First-principles data

step H2* + F* → HF* + H* on the (0001) facet of Ru by rev-vdW-DF2 (remark: not checked against measurements) -> ΔE_rxn (species adsorbed separately) 0.08 eV
Li–Zr pair (neutral atoms, isolated), unrestricted formalism, lowest electronic state obtained by scalar-relativistic r²SCAN -> ⟨S²⟩(R = 0.35 Å) 8.75, ⟨S²⟩(R = 0.4 Å) 0.76, ⟨S²⟩(R = 0.45 Å) 0.76, ⟨S²⟩(R = 0.5 Å) 0.76, ⟨S²⟩(R = 0.6 Å) 0.76, ⟨S²⟩(R = 0.7 Å) 0.77
gas-phase ion-pair formation e⁻ + SiMe2(OMe)2 → SiMe(OMe)2⁺ + CH3⁻ + e⁻ by B2GP-PLYP-D3(BJ)//ωB97X-D3(BJ) (remark: not checked against measurements) -> thermochemical threshold at 0 K 9.89 eV
the reaction SiHOH* → OH* + SiH* on Mo(321) by optB88-vdW//rev-vdW-DF2 (remark: not checked against measurements) -> ΔE_rxn (species adsorbed separately) -0.77 eV
single Cu adatom at an Co-substituted close-packed step of Cu(100), with every second edge atom replaced by Co by DFT-PBEsol (remark: the same calculation in r2SCAN+rVV10 missed its lab check on barriers; the added element's arrangement is assumed) -> Ea for hopping on the upper terrace 0.635 eV, Ea for hopping along the step foot 0.373 eV, step-descent barrier by hopping, from the upper step edge 0.828 eV, ΔEES for the hopping mechanism, ETS(descent) − ETS(terrace) 0.122 eV, push-out barrier for step descent, from the upper edge 0.592 eV, step-edge (Ehrlich–Schwoebel) barrier for interlayer exchange, descent saddle minus terrace saddle -0.114 eV
ZrO2 (polar orthorhombic, No. 29) doped with Mg and Mo on 3.12% and 3.12% of the cation sites respectively, zero stress, one Zr30MgMoO64 special quasirandom structure (SQS) by r²SCAN+rVV10 -> mean static dielectric constant at fixed strain 26.6, static dielectric constant for E ∥ a (long axis), clamped cell 22.2, static dielectric tensor component ε22 at constant strain 28.0, clamped static relative permittivity along the polar axis c 29.6
gaseous Si(OMe)4 by PBE0-D3(BJ) -> Si-O internuclear separation (center-ligand) 1.625 Å, IAO partial charge of the central Si atom 1.83 e, Bader charge of the central Si atom 3.27 e
pristine W(110), O atom (in ClMoO2; bonded to Mo, and to W of the surface) of the adsorbed product of the step MoO2Cl2 → MoO2Cl* + Cl*, adsorption density 0.88 nm⁻² by r²SCAN on r²SCAN+rVV10 geometries (remark: the product may have lower forms) -> ground-state q_Bader(O) -1.02 e, Bader charge on O in the core-hole state, including the charge of the hole -0.71 e, Bader electron gain ΔN of the adsorbate in response to core ionization (overestimates the transferred charge) 0.83
amorphous In-Ga mixed oxide with a molar In-to-Ga ratio of 3:1, In atom (bonded to 6 O; 3.08 Å from the defect) at interstitial H (charge -1; as a hydroxyl; nearest metals In at 2.6 Å, Ga at 2.6 Å, In at 2.8 Å, In at 2.8 Å and In at 3.1 Å) by DFT (r2SCAN) (remark: such values missed their lab check, which had only other elements; a learned potential made the glass; it may ionize in a larger cell; metals trap two of the electrons, and in HSE06 such forms are almost never as stable as charge +1; includes a lasting rearrangement of the glass) -> C_Q(¹¹⁵In) 116 MHz, electric-field-gradient (EFG) asymmetry η 0.80
aqueous [Cu(C6H4O2)2]²⁻, square planar, doublet, ligand bound by 4 phenolic O; ligand, in any protonation state: catecholate by ωB97M-V/SMD//B3LYP-D4 with 12 explicit outer waters -> total IAO charge on the outer water molecules -0.64 e
formation of I* and Si* from SiI* on a CoSi(100) slab whose termination exposes both Co and Si atoms by r²SCAN+rVV10//rev-vdW-DF2 (remark: not checked against measurements; the slab's lower magnetic state isn't used) -> ΔE_rxn (species adsorbed separately) 0.12 eV
fluorinated anatase TiO2(101), with 5.2 terminal F and 5.2 bridging F per nm², etch step *TiF2 + *O + HF(g) + H2O(g) → *TiF2-F + *O-H + H2O(g) (HF splitting its H-F bond over TiF2 and O, with H2O as the proton's relay), lateral cell area of 1.16 nm² by r²SCAN+rVV10 (remark: the saddle covers only a later part of the step) -> ZPVE correction to the activation barrier from the adsorbed state 0.04 eV, zero-point contribution to the energy of the transition state above the separated reactants 0.21 eV
non-crystalline In–Ga–Zn oxide with [In]:[Ga]:[Zn] = 2:1:2, O atom (bonded to 2 In and 1 Zn; to 3 In and 1 Zn without the defect; 3.32 Å from the defect) at an O vacancy (charge +2; the missing O was bonded to 3 In; nearest metals In at 2.2 Å, In at 2.9 Å, In at 3.0 Å, Zn at 3.1 Å and Ga at 3.6 Å) by LAK on r²SCAN geometries (remark: such values missed their lab check; a learned potential made the glass) -> C_Q(¹⁷O) -3.95 MHz
amorphous HfO2 with 6.7 OH per nm², reaction O-H* + Hf(NMe2)4 → O-Hf(NMe2)3* + HNMe2 (Hf(NMe2)4 = tetrakis(dimethylamido)hafnium) at a full inhibitor layer of hexamethyldisilazane (bound by SiMe3(NHSiMe3) + H* → SiC3H9* + SiC3H11N; 2.5 per nm²), less one molecule per cell,, 1.19 nm² cell by optB88-vdW//r²SCAN+rVV10 (remark: not checked against measurements; from a constrained structure, not a true saddle; one patch of a glass that a learned potential made; the top may be a constrained point on the way into the layer) -> ΔE‡ relative to the separated reactants -1.07 eV, shift of the transition-state energy by the inhibitor, inhibited less uninhibited surface, each at its best site 0.95 eV
ZB indium phosphide, Si–vacancy defect pair (Si_In–Vac_In), charge -2, Cs symmetry, local vibrational mode: the 5th highest of 6 found about its light atoms, in a phonon gap by DFT (r2SCAN) (remark: further local modes may be missing) -> fractional contribution of the defect's silicon atom to the kinetic energy of the mode 0.27, kinetic energy fraction of the mode localized on a P neighbor at 2.33 Å from the defect Si 0.16, mode KE fraction on one P at 2.34 Å from defect Si (higher of 2 values) 0.15, lesser of the fractional contributions to the mode kinetic energy from the 2 P neighbours 2.34 Å away from the Si of the defect 0.10, kinetic energy fraction of the mode localized on a P neighbor at 2.25 Å from the defect Si 0.03, angle between ⟨100⟩ and the displacement of the defect Si atom 12 °
gas-phase reaction ZnH(vinyl) → Zn + C2H4 by ωB97M(2)//PBE0-D3(BJ) (remark: not checked against measurements) -> ΔH‡ (298 K), one step 329.9 kJ mol⁻¹
surface reaction cyclo[CH2CH2CH2CH2CH2](ads) → cyclo[CH2CH2CH2CH2CH](ads) + H(ads) on Al3Sc(111) with mixed Al/Sc termination by rev-vdW-DF2 (remark: not checked against measurements) -> ΔE_rxn (species adsorbed separately) 0.11 eV
Al(C2H5)3I_ad → Al(C2H5)3_ad + I_ad on Al-terminated γ-TiAl (110) by RPBE//rev-vdW-DF2 (remark: only an estimate, as no saddle converged; further bonds break past the saddle) -> Ea from the adsorbed reactant 0.45 eV
HF adsorbed on hydroxylated α-Al2O3(0001), with 5.1 terminal OH and 5.1 bridging OH per nm², molecular adsorbate, areal density 0.73 nm⁻² by r²SCAN+rVV10 (remark: at best metastable, as a reacted form is lower in r2SCAN+rVV10) -> substrate deformation energy E_def,sub 0.18 eV, adsorbate deformation energy 0.18 eV, interaction term of the adsorption energy, with adsorbate and surface in their deformed geometries -1.28 eV, E_ads,nl (nonlocal dispersion part of the adsorption energy) -0.10 eV, ΔE_ZPE on adsorption 0.07 eV, harmonic wavenumber of the highest-frequency adsorbate mode 2439 cm⁻¹
clean TiC(100), HfCl4 adsorbed, lateral cell area: 1.21 nm² by r²SCAN+rVV10 -> change in the cell's dipole moment on adsorption (positive if its positive end points outward) -0.34 e Å, work-function shift on adsorption 0.54 eV, ZPE correction to E_ads 0.04 eV, entropy change upon adsorption within the harmonic approximation, T = 250 °C, p = 1 bar -200 J/(mol K)
non-crystalline In–Ga–Zn oxide with [In]:[Ga]:[Zn] = 1:1:4, O atom (bonded to 1 In, 1 Ga and 1 Zn; 3.77 Å from the defect) at an O vacancy (charge +2; the missing O was bonded to 1 In, 1 Ga and 1 Zn; nearest metals Ga at 1.9 Å, In at 2.1 Å, Zn at 2.3 Å, Zn at 3.2 Å and Zn at 3.3 Å) by HSE06 on r²SCAN geometries (remark: such values missed their lab check; a learned potential made the glass; includes a lasting rearrangement of the glass) -> C_Q(¹⁷O) 5.79 MHz
SbF3(cr), molecular crystal, space group Ama2, 2 formula units per primitive cell by PBE0-D4//rev-vdW-DF2 (remark: the same calculation in rev-vdW-DF2 missed its lab check on differences between like compounds; the crystal's bond lengths may be wrong, to judge by measurements) -> ΔE_sub (static, no vibrations) 112.7 kJ mol⁻¹, Δ_subH at 298 K 109.2 kJ mol⁻¹, change in D4 dispersion energy on sublimation (static, gas minus crystal) 48.5 kJ mol⁻¹
Ti–La pair (neutral atoms, isolated), head-on impact, CM-frame energies, lowest electronic state obtained by scalar-relativistic PBE0 (remark: not checked against measurements) -> internuclear separation at closest approach for E = 1 eV 1.866 Å, internuclear separation at closest approach for E = 3 eV 1.771 Å, internuclear separation at closest approach for E = 10 eV 1.603 Å, internuclear separation at closest approach for E = 30 eV 1.383 Å, internuclear separation at closest approach for E = 100 eV 1.106 Å, internuclear separation at closest approach for E = 300 eV 0.859 Å
amorphous Ga-Zn oxide (Ga:Zn = 1:5), Zn atom (bonded to 3 O and 1 H; to 4 O without the defect; 1.84 Å from the defect) at an O vacancy holding one H (charge -1; as H on metal; the missing O was bonded to 4 Zn; nearest metals Zn at 1.8 Å, Zn at 1.8 Å, Zn at 2.2 Å, Zn at 2.7 Å and Zn at 3.3 Å) by LAK on r²SCAN geometries (remark: such values missed their lab check; a learned potential made the glass; metals trap two of the electrons, and in HSE06 such forms are almost never as stable as charge +1) -> nuclear quadrupole coupling constant C_Q of ⁶⁷Zn 16.6 MHz
V–Pd pair (neutral atoms, isolated), lowest electronic state found, relative to the separated-atom limit by scalar-relativistic MP2 (remark: not checked against measurements; less sure, as one determinant describes the pair poorly) -> two-body interaction energy at 1.8 Å separation -0.042 eV, two-body interaction energy at 2 Å separation -1.492 eV
gas-phase dissociative electron attachment e⁻ + HfCpMe2 → HfMe2⁻ + Cp by r²SCAN-D4//ωB97X-D3(BJ) (remark: not checked against measurements) -> thermochemical threshold at 0 K 4.00 eV
amorphous In-Ga-Zn oxide (In:Ga:Zn = 10:1:1), Zn atom (neighbours O at 1.90, 1.93, 1.93 and 2.01 Å; nearest metal In at 2.96 Å), defect-free, quenched sample 1 by r²SCAN ΔSCF (remark: not checked against measurements; a learned potential made the glass) -> Zn 2p chemical shift in binding energy, referenced to the average of all Zn sites in the defect-free film -0.22 eV
rearranged form of bare C54-TiSi2(001), after adsorbing 0.6 Cl per nm², reaction 1/2 Cl2(g) → Cl(surface), lateral cell area of 1.57 nm² by RPBE//r²SCAN+rVV10 (remark: not checked against measurements; a rebuilt layer, which a real surface needn't reach) -> mean energy of reaction for building up this coverage from zero -2.04 eV
amorphous phase of InGaZnO4 (3 K/ps quench), O atom (bonded to 2 In and 2 Zn; 3.93 Å from the defect) at interstitial H (charge -1; as a hydroxyl; nearest metals Ga at 2.4 Å, In at 2.5 Å, In at 2.8 Å, In at 3.2 Å and Zn at 3.3 Å) by LAK on r²SCAN geometries (remark: such values missed their lab check; a learned potential made the glass; it may ionize in a larger cell; metals trap two of the electrons, and in HSE06 such forms are almost never as stable as charge +1; includes a lasting rearrangement of the glass) -> C_Q(¹⁷O) 1.89 MHz
SiH(CH3)3 adsorbed on the Ni(111) surface by optB88-vdW//rev-vdW-DF2 (remark: the same calculation in rev-vdW-DF2 missed its lab check) -> Ead (negative = bound) -0.53 eV, energy of formation from CH4(g), SiH4(g) and H2(g) 0.14 eV
4H-silicon carbide, Mg–H defect pair (Mg_Si–H_i), polytype 4H, defect charge +1, total spin 1, occupying the quasicubic silicon lattice site, point group close to Cs by DD-PBE0 on HSE06 geometries (remark: such values missed their lab check; not corrected for spin contamination; values under 150 MHz may be the supercell's) -> DSS 1353 MHz, magnitude of the zero-field splitting parameter E (spin-spin contribution only) 125 MHz
the aqueous cleavage of the Si-O bond of SiF3-OSi(OH)3 (a cluster model of SiO2) by water (helped by F⁻), 3 further explicit waters, etchant at 1 mol/L, associative path by ωB97M-V/SMD//B3LYP-D4 (remark: this method missed its lab check) -> Gibbs energy change ΔG for forming the prereaction complex from the separated reactants at 25 °C 4.5 kJ mol⁻¹, G_rel of the 1st TS (Si–O formation with 2-fold H transfer, 25 °C, separated reactants as reference) 27.1 kJ mol⁻¹, G(adduct intermediate) − G(separated reactants) at 25 °C -27.4 kJ mol⁻¹, ΔG(separated reactants → product complex) at 25 °C -19.9 kJ mol⁻¹